r2SCAN gives BaBrLuO6 (P312, #149) (P = 6 GPa) a calculated direct band gap of 1.754 eV.

r2SCAN predicts that Hf5Zn (P-62m) has a ρλ perpendicular to the c-axis of 64.68 10⁻¹⁶ Ω m², a product of resistivity and electron mean free path along the c direction of 35.34 10⁻¹⁶ Ω m², a polycrystalline Poisson's ratio ν (Hill average) of 0.268, a polycrystalline longitudinal elastic wave velocity v_l of 3.826 km s⁻¹, a polycrystalline transverse sound velocity of 2.155 km s⁻¹ and a Debye temperature from elastic constants of 258.9 K.

SOGGA gives Hf2NZn (P63/mmc, #194) a mean atomic volume of 15.1 Å^3/atom.

PBEsol predicts that AlRh2Ti (I4/mmm, #139) has a mean atomic volume of 13.8 Å^3/atom.

PBEsol gives AlIr2YZr (I-4m2, #119) (uniaxial strain ∥ [001]: +2.4%) a DOS near E_F (about ±0.2 eV) of 0.701 states/eV per atom and a σ (uniaxial, tension positive) of 3.376 GPa.

LDA gives Cd2MgS4Zn (P-42m, #111) (remark: doubtful: it includes the strain energy of another functional's geometry) a ΔH_f of -0.93 eV per atom.

MACE-MPA-0 (machine-learned potential) predicts that In3N5Sc2 (Imm2, #44) has a ΔH_f of -0.62 eV per atom.

HLE17 gives C5Si4Ti (I-4, #82) (remark: doubtful) a directional harmonic mean hole mass ⟨1/m_h*⟩⁻¹ of 1.339 m₀.

In experiments on MgSe (zinc blende, F-43m), the band gap is 4.05 eV (300 K). HSE12 predicts that MgSe (R3m, #160) has a calculated direct band gap of 3.961 eV.

PBEsol predicts that ZnO2 (Pa-3) (+3% biaxial strain in the (001) plane, other dimensions held) (remark: without LO-TO splitting) has a highest phonon wavenumber at q = 0 (without LO–TO splitting) of 841 cm⁻¹.

HSE06 gives AgAu4Sn (F-43m, #216) a calculated E_g of 0.00 eV.

PBEsol gives Al3AuPd2 (P4/mmm, #123) an elastic constant C33 of 184.9 GPa, an elastic constant C44 of 73.12 GPa, a directionally averaged bare plasma frequency of 7.591 eV, an in-plane Drude plasma frequency of 7.792 eV, an ω_p ∥ c of 7.175 eV and a directionally averaged resistivity–mean free path product of 9.752 10⁻¹⁶ Ω m².

r2SCAN predicts that Mo2IrAl9 (P312) has a phonon-limited basal-plane resistivity at room temperature of 45.68 μΩ-cm, a phonon contribution to the c-axis resistivity at room temperature of 58.06 μΩ-cm, an electron-phonon coupling constant λ of 0.324 and an average distance an electron travels between collisions at room temperature of 6.649 nm.

HSE06 predicts that BiSb (R3m, #160) has a minimum optical phonon frequency ω_min at the Γ point (imaginary modes negative) of 108.4 cm⁻¹.

MACE-MPA-0 (machine-learned potential) predicts that GeSc2Si3 (R-3m, #166) (remark: without LO-TO splitting) has a highest phonon wavenumber at q = 0 (without LO–TO splitting) of 263 cm⁻¹.

r2SCAN predicts that GeMo2 (P4/nmm, #129) (constrained to the Ti2Ge lattice) has a DOS near E_F (about ±0.2 eV) of 0.748 states/eV per atom.

HSE06 predicts that C4V3W (P-6m2, #187) (remark: doubtful: it includes the strain energy of another functional's geometry) has a ΔH_f of -0.13 eV per atom.

PBEsol gives CsKLi2Se4Zr (P2, #3) a minimum optical phonon frequency ω_min at the Γ point (imaginary modes negative) of 23.41 cm⁻¹, an ε_∞ (isotropic average) of 4.244 and a zero-frequency electronic refractive index (directional average) of 2.060.

HSE06 gives N5Nb4Ta (Amm2, #38) (constrained to the TaW4N5 lattice) a DOS near E_F (about ±0.2 eV) of 0.024 states/eV per atom.

r2SCAN gives Ni2RhSc (P4/mmm, #123) a mean atomic volume of 13.3 Å^3/atom.

PET-OMAD-S (machine-learned potential) gives SrScSn (P4/nmm) (remark: without LO-TO splitting) a highest phonon wavenumber at q = 0 (without LO–TO splitting) of 205 cm⁻¹.

PBEsol predicts that MgZnZr (P4/nmm, #129) has a mean atomic volume of 19.1 Å^3/atom.

HSE12s gives AgAlCu2S4 (I-42m, #121) a DOS near E_F (about ±0.2 eV) of 0.631 states/eV per atom.

HSE06 gives CdHg3SSe2Te (Cm, #8) a mean atomic volume of 29.8 Å^3/atom.